Calculated properties

Q: What does transition-state theory on RPBE with r²SCAN+rVV10's prefactor give for an isolated silver adatom on the (110) surface of copper subjected to 3% tensile biaxial strain (remark: not checked against measurements; the prefactor is assumed, and may be tenfold off)?
A: The kex per path, adatom ↔ surface atom (T = 25 °C) is 53000 s⁻¹, the kex per path, adatom ↔ surface atom (T = 100 °C) is 1.7e+06 s⁻¹, the kex per path, adatom ↔ surface atom (T = 250 °C) is 8.6e+07 s⁻¹ and the kex per path, adatom ↔ surface atom (T = 400 °C) is 7.6e+08 s⁻¹.

Task: estimate the transition-state theory on RPBE with r²SCAN+rVV10's prefactor result for an In monomer on Al(110) (remark: the same calculation in r2SCAN+rVV10 missed its lab check on barriers; the prefactor is assumed, and may be tenfold off).
Answer: kex per path, adatom ↔ surface atom (T = 25 °C) 1200 s⁻¹, kex per path, adatom ↔ surface atom (T = 100 °C) 85000 s⁻¹, kex per path, adatom ↔ surface atom (T = 250 °C) 1.1e+07 s⁻¹ and kex per path, adatom ↔ surface atom (T = 400 °C) 1.6e+08 s⁻¹

Q: What does transition-state theory on RPBE with PBEsol's prefactor give for a single Pd adatom on Mo(100) (remark: the same calculation in r2SCAN+rVV10 missed its lab check on barriers; probably depends on the cell's size; the prefactor is assumed, and may be tenfold off)?
A: The kex per path, adatom ↔ surface atom (T = 25 °C) is 1.4e-05 s⁻¹, the kex per path, adatom ↔ surface atom (T = 100 °C) is 0.042 s⁻¹, the kex per path, adatom ↔ surface atom (T = 250 °C) is 380 s⁻¹ and the kex per path, adatom ↔ surface atom (T = 400 °C) is 59000 s⁻¹.